Calculated properties

With optB88-vdW, we obtain for CdNSe2S in P-1 (remark: doubtful: it includes the strain energy of another functional's geometry) an energy of mixing from CdNSe3 and CdNS3 in the R-3 structure of -6.225 meV/atom.